Formula; Symmetry; experiment; Method; Result
osarsite (OsAsS); No. 14; band gap 1.3 eV; HSE06; "calculated direct band gap 2.16 eV; calculated Eg^SOC 1.74 eV"
Ag2HgSiTe4; No. 82; -; G0W0 from r2SCAN (with r2SCAN's spin-orbit coupling added); "calculated lowest direct energy gap at the G0W0 level including spin–orbit interaction 0.97 eV; lowest direct bandgap relative to the fundamental bandgap (one-shot GW with spin-orbit interaction) 0.00 eV"